Calculations on a Ga atom (bonded to 4 O; 3.41 Å from the defect) at an O vacancy (charge 0; the missing O was bonded to 1 In, 1 Ga and 1 Zn; nearest metals Zn at 1.5 Å, Ga at 1.7 Å, In at 2.5 Å, In at 3.1 Å and Ga at 3.4 Å) in amorphous In-Ga-Zn oxide (In:Ga:Zn = 3:2:1) with r2SCAN (remark: such values missed their lab check; a learned potential made the glass) yield a quadrupole coupling C_Q of ⁷¹Ga of -20.6 MHz and a field-gradient asymmetry η of 0.22.
With HSE06 on r²SCAN geometries, we obtain for a Ga atom (bonded to 4 O at 1.81 to 1.86 Å) in amorphous In-Ga-Zn oxide (In:Ga:Zn = 2:3:1) (defect-free, quenched sample 3) (remark: such values missed their lab check; a learned potential made the glass) a quadrupole coupling C_Q of ⁷¹Ga of 23.9 MHz.
With LAK on r²SCAN geometries, we obtain for a Ga atom (bonded to 4 O; 3.42 Å from the defect) at an O vacancy (charge +2; the missing O was bonded to 2 Ga and 1 Zn; nearest metals Ga at 1.8 Å, Zn at 1.9 Å, Ga at 2.7 Å, Ga at 2.7 Å and Ga at 3.4 Å) in non-crystalline In–Ga–Zn oxide with [In]:[Ga]:[Zn] = 2:1:1 (remark: such values missed their lab check; a learned potential made the glass) a quadrupole coupling C_Q of ⁷¹Ga of 11.6 MHz.
Calculations on a Ga atom (bonded to 4 O; 3.98 Å from the defect) at an O vacancy holding two H (charge +2; as one H on metal and a hydroxyl; the missing O was bonded to 2 In and 1 Zn; nearest metals In at 1.8 Å, Zn at 2.5 Å, Zn at 2.7 Å, In at 2.8 Å and Zn at 3.2 Å) in amorphous In-Ga-Zn oxide (In:Ga:Zn = 2:1:2) with LAK on r²SCAN geometries (remark: such values missed their lab check; a learned potential made the glass; the structure isn't a minimum in HSE06; includes a lasting rearrangement of the glass) yield a quadrupole coupling C_Q of ⁷¹Ga of 21.1 MHz.
Calculations on a Ga atom (with a share of the trapped electrons; neighbours O at 1.90, 1.94 and 1.95 Å; nearest metal Zn at 2.49 Å; 1.61 Å from the defect) at an O vacancy with one H 3.6 Å away (charge -1; as H on metal; the missing O was bonded to 3 In and 1 Ga; the metals nearest to the vacant site are Zn at 1.5 Å, Ga at 1.6 Å, In at 2.5 Å, Zn at 2.8 Å and Zn at 3.5 Å) in amorphous In-Ga-Zn oxide (In:Ga:Zn = 3:1:2) with HSE06 on r²SCAN geometries (remark: such values missed their lab check; a learned potential made the glass; it may ionize in a larger cell; metals trap two of the electrons, and in HSE06 such forms are almost never as stable as charge +1) yield a quadrupole coupling C_Q of ⁷¹Ga of -18.7 MHz and a field-gradient asymmetry η of 0.42.
Calculations on a Ga atom (bonded to 4 O; 3.78 Å from the defect) at interstitial H (charge -1; as H on metal; nearest metals Ga at 1.5 Å, In at 2.3 Å, Ga at 3.2 Å, In at 3.3 Å and Ga at 3.3 Å) in amorphous In-Ga oxide (In:Ga = 1:1) with LAK on r²SCAN geometries (remark: such values missed their lab check; a learned potential made the glass; usually not the lowest form at this charge) yield a quadrupole coupling C_Q of ⁷¹Ga of -9.7 MHz.
With LAK on r²SCAN geometries, we obtain for a Ga atom (bonded to 6 O; to 5 O without the defect; 2.56 Å from the defect) at interstitial H (charge +1; as a hydroxyl; nearest metals Zn at 2.3 Å, Ga at 2.5 Å, Ga at 2.6 Å, In at 2.6 Å and In at 2.9 Å) in non-crystalline In–Ga–Zn oxide with [In]:[Ga]:[Zn] = 2:1:3 (remark: such values missed their lab check; a learned potential made the glass; the sign means little, as η is near 1) a quadrupole coupling C_Q of ⁷¹Ga of -16.1 MHz.
Calculations on a Ga atom (bonded to 5 O; 3.68 Å from the defect) at an O vacancy holding one H (charge +1; as H on metal; the missing O was bonded to 3 In and 1 Zn; nearest metals In at 2.2 Å, In at 2.5 Å, Zn at 2.5 Å, In at 2.5 Å and In at 3.0 Å) in non-crystalline In–Ga–Zn oxide with [In]:[Ga]:[Zn] = 1:3:6 with LAK on r²SCAN geometries (remark: such values missed their lab check; a learned potential made the glass) yield a quadrupole coupling C_Q of ⁷¹Ga of -25.6 MHz.
Calculations on a Ga atom (bonded to 4 O at 1.81 to 1.84 Å) in amorphous In-Ga-O with In:Ga = 1:5 (quenched, defect-free, sample ID 3) with r2SCAN (remark: such values missed their lab check; a learned potential made the glass) yield a quadrupole coupling C_Q of ⁷¹Ga of 15.5 MHz and a field-gradient asymmetry η of 0.88.
With r2SCAN, we obtain for a Ga atom (bonded to 4 O at 1.80 to 1.94 Å) in non-crystalline In–Ga–Zn oxide with [In]:[Ga]:[Zn] = 1:4:1 (quenched, defect-free, sample ID 7) (remark: such values missed their lab check; a learned potential made the glass) a quadrupole coupling C_Q of ⁷¹Ga of -24.1 MHz and a field-gradient asymmetry η of 0.35.
Calculations on a Ga atom (bonded to 4 O at 1.90 to 1.99 Å) in non-crystalline In–Ga–Zn oxide with [In]:[Ga]:[Zn] = 1:3:2 (quenched, defect-free, sample ID 6) with r2SCAN (remark: such values missed their lab check; a learned potential made the glass) yield a quadrupole coupling C_Q of ⁷¹Ga of 22.7 MHz and a field-gradient asymmetry η of 0.77.
With r2SCAN, we obtain for a Ga atom (bonded to 4 O; 2.95 Å from the defect) at an O vacancy holding two H (charge +2; as one H on metal and a hydroxyl; the missing O was bonded to 3 Ga; nearest metals Ga at 1.8 Å, Ga at 2.3 Å, Ga at 2.7 Å, Ga at 3.0 Å and Ga at 3.0 Å) in amorphous In-Ga-O with In:Ga = 1:2 (remark: such values missed their lab check; a learned potential made the glass) a quadrupole coupling C_Q of ⁷¹Ga of 22.5 MHz and a field-gradient asymmetry η of 0.46.
Calculations on a Ga atom (bonded to 4 O at 1.79 to 1.93 Å) (the lower in coupling of 2 such) in amorphous Ga2O3 (quenched, defect-free, sample ID 6) with HSE06 on r²SCAN geometries (remark: such values missed their lab check; a learned potential made the glass) yield a quadrupole coupling C_Q of ⁷¹Ga of -31.4 MHz.
With LAK on r²SCAN geometries, we obtain for a Ga atom (neighbours O at 1.83, 1.87, 1.88 and 1.88 Å; nearest metal In at 3.07 Å; 2.28 Å from the defect) at an O vacancy (charge +2; the missing O was bonded to 2 In and 2 Ga; nearest metals Ga at 2.3 Å, Ga at 2.3 Å, In at 2.4 Å, In at 2.4 Å and In at 3.6 Å) in amorphous In-Ga-O with In:Ga = 2:1 (remark: such values missed their lab check; a learned potential made the glass; the sign means little, as η is near 1) a quadrupole coupling C_Q of ⁷¹Ga of 18.6 MHz and a field-gradient asymmetry η of 0.93.
With r2SCAN, we obtain for a Ga atom (bonded to 4 O at 1.85 to 1.91 Å) in non-crystalline In–Ga–Zn oxide with [In]:[Ga]:[Zn] = 3:1:1 (quenched, defect-free, sample ID 8) (remark: such values missed their lab check; a learned potential made the glass; the sign means little, as η is near 1) a quadrupole coupling C_Q of ⁷¹Ga of -14.6 MHz and a field-gradient asymmetry η of 0.98.
With LAK on r²SCAN geometries, we obtain for a Ga atom (bonded to 4 O; 3.50 Å from the defect) at an O vacancy (charge +2; the missing O was bonded to 1 In and 2 Zn; nearest metals Zn at 2.0 Å, In at 2.0 Å, Zn at 2.1 Å, Ga at 3.5 Å and In at 3.7 Å) in non-crystalline In–Ga–Zn oxide with [In]:[Ga]:[Zn] = 1:2:1 (remark: such values missed their lab check; a learned potential made the glass; includes a lasting rearrangement of the glass; the sign means little, as η is near 1) a quadrupole coupling C_Q of ⁷¹Ga of 18.9 MHz.